Calculated properties

* BaPdTe [P$\bar{6}$m2]: r²SCAN+SOC valence-band spin-splitting energy 0.00 meV, valence-band linear Rashba/Dresselhaus spin-splitting coefficient 0.07 eV Å, conduction-electron spin splitting 0.00 meV
* Pa$_{3}$SiN$_{6}$ [Cmc2$_{1}$]: HSE computed bandgap 0.8 eV
* TlSrMnCl$_{5}$ [C2/c]: r²SCAN+U+rVV10 distance between the nearest manganese and chlorine atoms 2.37 angstrom, distance between the nearest strontium and chlorine atoms 2.78 angstrom, distance between the nearest thallium and chlorine atoms 3.01 angstrom
* Ca$_{5}$PdO$_{6}$ [C2/m]: r²SCAN average QTAIM charge of Ca 1.53 e, average QTAIM charge of Pd 0.83 e, average QTAIM charge of O -1.41 e
* ordered AuBr$_{0.75}$Cl$_{0.25}$ [Cmm2]: r²SCAN+rVV10 hole density-of-states effective mass 1.4 m₀, effective density of states at the valence band edge at 300 K 4e+19 cm^-3, energy separation ΔE to the next valence band 0.06 eV
* YZrRu4 [F-43m]: r²SCAN plasma frequency ω$_{p}$ 2.83 eV, square root of the mean-square Fermi velocity 3.25 ×10⁵ m/s, product of resistivity and mean free path 21.7 ×10⁻¹⁶ Ω m²
* CsAgYBr$_{6}$ [C2]: r²SCAN+rVV10 Cs 5p orbital occupancy per atom 6.0, mean energy of the filled cesium 5p states measured from the valence band edge -6.98 eV, Ag 4d orbital occupancy per atom 9.6, mean energy of the filled silver 4d states measured from the valence band edge -3.27 eV, Y 4d orbital occupancy per atom 1.7, Br 4p orbital occupancy per atom 5.5
* FrNbF$_{6}$ [P4$_{2}$/mcm]: r²SCAN francium electric field gradient (V$_{zz}$) 5.78 ×10²¹ V/m², EFG asymmetry parameter η at the Fr site 0.00, niobium electric field gradient (V$_{zz}$) 1.38 ×10²¹ V/m², EFG asymmetry parameter η at the Nb site 0.37, Nb quadrupolar coupling constant C$_{Q}$ (absolute value) 10.7 MHz, highest ν$_{NQR}$(Nb) 1.76 MHz
* La$_{3}$ScAl$_{8}$ [R3m]: r²SCAN stiffness matrix element C$_{11}$ 134 GPa, stiffness matrix element C$_{12}$ 42.5 GPa, stiffness matrix element C$_{13}$ 45.5 GPa, stiffness matrix element C$_{33}$ 130 GPa, stiffness matrix element C$_{44}$ 52.3 GPa, stiffness matrix element C$_{14}$ 7.2 GPa
* Ba6Pd2Zn [P-31m]: r²SCAN magnetization 0.002 T, P(E$_{F}$) 2 %
* Zr$_{3}$Ni$_{2}$ [P4/mbm]: r²SCAN optical reflectivity R at 450 nm 50 %, optical reflectivity R at 550 nm 59 %, optical reflectivity R at 633 nm 60 %, optical reflectivity R at 650 nm 61 %
* MgZn2V3O8 [C2/m]: r²SCAN+U Pugh ratio (K/G) 3.71, longitudinal wave velocity 7.01 km s⁻¹, shear-wave speed c$_{s}$ 3.12 km s⁻¹, mean sound velocity v$_{m}$ 3.52 km s⁻¹, Debye temperature θ$_{D}$ 479 K, κ$_{min}$ 1.5 W/(m·K)
* KCu$_{2}$TaS$_{4}$ [Ama2]: r²SCAN m$_{e}$* (DOS) 3.5 m₀, effective density of states for electrons at T = 300 K 1.6e+20 cm^-3, energy distance from the lowest conduction band to the next 0.00 eV, hole eff. mass 1.7 m₀, hole density-of-states effective mass 2.6 m₀, effective density of states at the valence band edge at 300 K 1e+20 cm^-3
* TlInVBr$_{6}$ [P$\bar{3}$1c]: HSE computed bandgap 2.5 eV
* AuCu3-type PuPd$_{3}$ [Pm$\bar{3}$m]: r²SCAN computed bandgap 0.0 eV; vs experimental value: band gap 0 eV (AuCu3 type, a metal, no gap)
* NdNiSi2 [Cmcm]: r²SCAN plasma frequency ω$_{p}$ 4.60 eV, square root of the mean-square Fermi velocity 5.84 ×10⁵ m/s, product of resistivity and mean free path 14.7 ×10⁻¹⁶ Ω m², lowest plasma frequency ω$_{p}$ 3.58 eV, ω$_{p}$,max 5.17 eV, ρλ along the most favorable axis 12.1 ×10⁻¹⁶ Ω m²